Calculated properties

## rhombohedral LAO, H–H defect pair (H_i–H_i), charge 0, Ci symmetry, local vibrational mode: the 2nd highest of 5, a hindered rotation of H2, far from harmonic
r2SCAN results
Δω_harm (H → D at both defect H atoms): -522.6 1/cm
harmonic H/D frequency ratio with both H atoms of the defect replaced by D: 1.413

## gaseous RuH2Cl2, name: dichlorodihydridoruthenium
binary-encounter-Bethe (BEB) theory on G0W0 levels//ωB97X-D3(BJ) results
remark: not checked against measurements
electron-impact TICS at 12 eV: 0.286 Å²
electron-impact TICS at 15 eV: 2.06 Å²
electron-impact TICS at 20 eV: 5.40 Å²
electron-impact TICS at 30 eV: 9.58 Å²
electron-impact TICS at 50 eV: 12.7 Å²
electron-impact TICS at 70 eV: 13.3 Å²

## Rh(CH2CHCH2)(CH2CHCH)* ⟶ Rh(CH2CHCH2)* + CH2CHCH* on Al/Rh-terminated RhAl(110) with an I areal density of 3.0 atoms per nm², supercell area of 1.01 nm²
harmonic transition-state theory on rev-vdW-DF2 results
remark: this method missed its lab check on clean surfaces' barriers; the barrier may be too high, as the path starts above the reactants' lowest state; the saddle has no imaginary mode on a rigid slab; the barrier may be too low, as DFT didn't follow the whole path
log10 of the forward rate constant in s⁻¹ at 200 °C: -2.5
log10 of the forward rate constant in s⁻¹ at 300 °C: 0.2
log10 of the forward rate constant in s⁻¹ at 400 °C: 2.1
log10 of the reverse reaction rate per site in s⁻¹ at unit coverages and 300 °C: 1.5

## regular As-As bond near the Al2O3/As-terminated GaAs(001) interface, 1.0 Å into the GaAs from interface 1, the upper As-terminated (001) face of GaAs against Al2O3, total charge +1, reaction: among the atoms of As-H-As, a step that breaks As-As and As-H and forms As-As and As-H
r2SCAN + harmonic transition-state theory results
remark: one path at one site in one model; a more direct path may be much lower; only H's modes are counted, with one too many at the saddle; no tunnelling; not checked against measurements
forward H/D kinetic isotope effect at 125 °C: 1.2
forward H/D kinetic isotope effect at 400 °C: 1.1
ratio of reverse rate constants for H and D, k_r(H)/k_r(D), at 125 °C: 1.1
ratio of reverse rate constants for H and D, k_r(H)/k_r(D), at 400 °C: 1.1

## bare Ti(0001) slab, Cl atom (bonded to 3 Ti of the surface) of the adsorbed product of the step MoCl5 → MoCl4* + Cl*, coverage = 0.84/nm2
PBEsol ΔSCF on r2SCAN+rVV10 geometries results
remark: its lab check passed, but had no case like this; the product may have lower forms
Cl 2p3/2 BE (vs. E_F, one-point calibration to experiment): 199.65 eV

## 0.25 ML O(hcp)/Ru(0001)-(2×2), C atom (bonded to H and 2 C, and to Ru of the surface; one of 2 alike) of intact adsorbed Pt(MeCp)Me3, coverage = 0.99/nm2
r2SCAN on r2SCAN+rVV10 geometries results
remark: partly dissociated, with a bond stretched by over 18%
Bader atomic charge q(C) in the electronic ground state: -0.11 e
Bader charge of C with the core hole (hole charge included): -1.19 e
ΔN_Bader of the adsorbate (core-hole state minus ground state, overestimates charge transfer): 0.85
range of initial-state C 1s core-level shifts among like atoms (max − min): 0.10 eV

## molybdenum phosphide (space group P-6m2), isolated [0001] nanowire with a diameter of 2.05 nm, made, wire stoichiometry Mo37P36, 73 atoms in the 1D unit cell
r2SCAN results
remark: not checked against measurements; magnetic here, unlike the bulk, perhaps spuriously
energy per atom relative to the bulk crystal at 0 K (excess atoms referenced to Mo metal): 0.425 eV per atom
surface energy per nominal area at 0 K (excess atoms referenced to Mo metal): 2.42 J/m²

## reaction Co(acac)2* → Co(acac)* + acac* on Co/Si-terminated CoSi(100) precovered with 1.9 acac per nm², 1.56 nm² cell, acac: acetylacetonate
optB88-vdW//rev-vdW-DF2 results
remark: the same calculation in rev-vdW-DF2 missed its lab check on clean surfaces' barriers; a lower path may have been missed; only an estimate, as no saddle converged
activation barrier relative to the adsorbed reactant: 2.45 eV
apparent activation energy relative to the gas-phase reactant: 1.14 eV